First-principles data

At the RPBE on rescaled r²SCAN geometries level, one B atom captured by the C monovacancy in cubic VC (Fm-3m) (B uptake from B2H6 with H2 evolution, at a site bordered by 6 V, counting the cost of creating the vacancy by moving one C to its elemental phase) (remark: not checked against measurements; run without spin, though r2SCAN would give the crystal moments) shows a solution energy without ZPE correction of 0.29 eV and an energy of solution corrected for zero-point vibrations using r2SCAN frequencies of -0.02 eV.
According to HSE06 on r²SCAN geometries, interstitial Mo in amorphous Sc2O3 (total charge +5, EF halfway between the band edges, sample mean over cells with the metal at each cell's lowest-energy site) (remark: not checked against measurements; a learned potential made the glass) has a solution energy relative to an isolated Mo atom of -6.04 eV.
At the PBEsol on r²SCAN geometries level, an extra Hf atom in amorphous Hf41Si11N48 (relaxed from the largest voids, mean over sites) (remark: not checked against measurements; a learned potential made the glass) shows a solution energy relative to bulk Hf of -0.34 eV.
According to r2SCAN, Li on Al's site in Ta2AlC (P63/mmc) (remark: not checked against measurements) has a heat of solution of lithium (references: bulk Li and bulk Al) of 1.19 eV.